formula  symmetry  system  functional  remark  result
Ir  #225  F interstitial  PBEsol  not checked against measurements; may not be converged with the cell's size  formation energy relative to that of F's most stable site 2.64 eV
CoSi$_{2}$  #225  off-center F on Si's site  PBEsol  not checked against measurements  formation energy relative to that of F's most stable site (extreme Co-rich limit, where a native defect costs no energy) 0.94 eV; formation energy relative to that of F's most stable site (extreme Si-rich limit, where a native defect costs no energy) 2.22 eV; formation energy relative to that of F's most stable site (chemical potentials midway between their two extremes) 1.58 eV